First-principles data

vdW-DF-cx run on bismuthyl nitrate (Aem2, #39) finished: net magnetic moment μ = 0.0 μB/atom
DFT-PBEsol run on ZrOsP (P-62m) finished: net magnetic moment μ = 0.0 μB/atom
r2SCAN+rVV10 run on La2Ge2S (R-3m) finished: net magnetic moment μ = 0.0 μB/atom
DFT-r2SCAN run on RhPb (P6/mmm) finished: net magnetic moment μ = 0.0 μB/atom
DFT-r2SCAN run on tantala (Cmmm, #65) finished: net magnetic moment μ = 0.0 μB/atom
r2SCAN+rVV10 run on BiZnSeBr3 (P3m1, #156) finished: net magnetic moment μ = 0.0 μB/atom
DFT-HSE06 run on CuInGe2P4 (I-4, #82) finished: net magnetic moment μ = 0.0 μB/atom
DFT-r2SCAN run on TlY(CO3)2 (R-3, #148) finished: net magnetic moment μ = 0.0 μB/atom
HSE06+D3 run on tantalum dioxybromide (Cmcm, #63) finished: net magnetic moment μ = 0.0 μB/atom
r2SCAN+rVV10 run on rock-salt ThGe finished: net magnetic moment μ = 0.0 μB/atom
DFT-r2SCAN run on LaRhGeSi (Cmcm, #63) finished: net magnetic moment μ = 0.0 μB/atom
DFT-r2SCAN run on SrCu3Si (P4/nmm) finished: net magnetic moment μ = 0.0 μB/atom
DFT-r2SCAN run on Ca-Tl-In compound Ca2Tl3In (P-3m1, #164) finished: net magnetic moment μ = 0.0 μB/atom
r2SCAN+rVV10 run on BaZn2P2 (Pnma) finished: net magnetic moment μ = 0.0 μB/atom
DFT-r2SCAN run on Mg-Cd compound Mg3Cd (I4/mmm, #139) finished: net magnetic moment μ = 0.0 μB/atom
DFT-r2SCAN run on CaZnGeH (P4/nmm, #129) finished: net magnetic moment μ = 0.0 μB/atom
DFT-r2SCAN run on Th2PoTe (P4/mmm, #123) finished: net magnetic moment μ = 0.0 μB/atom
r2SCAN+rVV10 run on Cs2CuSbCl6 (Fm-3m) finished: net magnetic moment μ = 0.0 μB/atom
DFT-r2SCAN run on thorium rhodium boride ThRh3B2 (P6/mmm, #191) (remark: the magnetic order is undecided) finished: net magnetic moment μ = 0.0 μB/atom
r2SCAN+rVV10 run on KNi2Se2 (I4/mmm) finished: net magnetic moment μ = 0.5 μB/atom
DFT-r2SCAN run on LaPrC4 (P4/mmm) (remark: 4f moments left out) finished: net magnetic moment μ = 0.0 μB/atom
DFT-r2SCAN run on Mg2ScO2N (I4/mmm, #139) finished: net magnetic moment μ = 0.0 μB/atom
DFT-r2SCAN run on lead bromochloride (P21/m, #11) finished: net magnetic moment μ = 0.0 μB/atom
r2SCAN+rVV10 run on AgMgVO4 (Cmcm) finished: net magnetic moment μ = 0.0 μB/atom